Computed values

1. methyl-terminated amorphous SiO2 with residual OH (2.8 Si-CH3 and 1.4 OH per nm²), a model of SiOCH, reaction HCOOH → O2CH* + H* (by O-H scission, opening one of the surface's Si-O bonds), 1.45 nm² supercell: r2SCAN+rVV10 (remark: one patch of a glass that a learned potential made; the slab may have a lower form) Bader charge of the reacting Si atom at the transition state 3.21 e, Bader charge of the reacting H atom at the transition state 0.65 e